At the DFT-HSE06 level, CoRhO3 (space group R-3, rhombohedral) shows a bulk modulus calculated with the HSE06 hybrid functional of 271 GPa, a shear modulus (HSE06) of 153 GPa and a HSE06 Young's modulus of 387 GPa.